DFT results

the splitting of the Zr–N bond of Zr(OH)3-NHZr(OH)3 (a molecular model of the oxidised surface of zirconium nitride) on reaction with HCl in water (pathway with the new ligand coordinating to the metal first, 3 additional explicit waters, preformed etchant complex at 1 mol/L) was studied in ωB97M-V/C-PCM//B3LYP-D4 (remark: this method missed its lab check; includes the metal's uptake of water; the metal may hold too few waters; forms with a further bridge, which can be much lower, were left out), where its ΔGRC relative to isolated reactants (T = 25 °C) equals -220.9 kJ mol⁻¹, its relative Gibbs energy of TS1 (Zr-Cl formation, 25 °C, separated reactants taken as zero) equals -206.1 kJ mol⁻¹, its relative Gibbs energy ΔG of the intermediate (bond uncleaved, incoming non-water group bound to the metal, 25 °C, separated reactants as zero) equals -256.3 kJ mol⁻¹ and its free energy of the product complex with respect to the isolated reactants at 25 °C equals -296.2 kJ mol⁻¹.

Within rev-vdW-DF2//r²SCAN+rVV10, the reaction SnH3* + H* → SnH2* + H2(g) (elimination from an adsorbed fragment; the group's H leaves with the other site's H) at neighbouring atoms of two dimers in one row (Ge-SnH3 and Ge-H) on otherwise H-covered Si(001)-2×1 (2.36 nm² cell) (remark: not checked against measurements; a spin crossing wasn't calculated; its electronic state is in doubt) is found to have an activation energy Ea of 1.50 eV and an overall energy barrier including desorption (largest rise from any state to a later one) of 1.61 eV.

Mo(111) with one Mo atom 2.5 Å below the surface replaced by Ge was studied in RPBE on rescaled rev-vdW-DF2 geometries (remark: the same calculation in rev-vdW-DF2 missed its lab check on pure metals), where its Ge-for-Mo substitution energy vs. solid germanium and molybdenum equals 0.59 eV and its seg. energy (ref. like site at depth 5.2 Å, negative favors this site) equals 0.12 eV.

The reaction Cl* + SiMe3* → SiMe3Cl (ligand's removal by a reducing agent's fragment; following SiMe3Cl → SiMe3* + Cl*; the grafted Si is bonded to three Ru of the surface) on bare Ru(0001) surface (surface cell area 1.01 nm²) was studied in rev-vdW-DF2//r²SCAN+rVV10 (remark: not checked against measurements; a higher saddle may lie on the way; a lower path may exist), where its activation energy Ea equals 1.83 eV, its reverse barrier from the adsorbed products equals 0.61 eV and its overall energy barrier including desorption (largest rise from any state to a later one) equals 1.90 eV.

Off-center Al on the La site in Al2La (space group Fd-3m) was studied in PBEsol + dilute-defect thermodynamics (remark: not checked against measurements), where its effective energy of formation of the defect at low temperature, stoichiometric crystal equals 1.52 eV.

the reaction Al(N(CH3)3)* → Al* + N(CH3)3* on Al-terminated γ-TiAl(110) was studied in harmonic transition-state theory on optB88-vdW//rev-vdW-DF2 (remark: the same calculation in rev-vdW-DF2 missed its lab check on barriers), where its log10 kf(200 °C) in s⁻¹ equals 4.9, its log10 kf(300 °C) in s⁻¹ equals 6.4, its log10 kf(400 °C) in s⁻¹ equals 7.5 and its base-10 logarithm of the per-site reverse rate constant in s⁻¹ at 300 °C and unit coverages equals 8.2.

Within rev-vdW-DF2//r²SCAN+rVV10, AlMe2Cl adsorbed on Si(111), with one CH3 on each top Si atom (undissociated, 0.87 molecules/nm²) (remark: not checked against measurements; counts from the monomer, though the vapour can be largely dimers) is found to have an adsorption energy, defined as E(adsorbate/surface) − E(surface) − E(free adsorbate) of -0.41 eV.

A free-standing 1.78 nm thick (111) film of Ir (space group Fm-3m) (8 atomic layers, with 7.8 O atoms/nm² adsorbed in an ordered layer on the top face, 300 K, current along [10-1]) was studied in RPBE on rescaled r²SCAN geometries (remark: not checked against measurements), where its G_ball/W (ΔEF = -0.2 eV) equals 32.8 G₀/nm, its G_ball/W (ΔEF = -0.1 eV) equals 32.0 G₀/nm, its G_ball/W (ΔEF = +0.1 eV) equals 31.4 G₀/nm and its G_ball/W (ΔEF = +0.2 eV) equals 31.0 G₀/nm.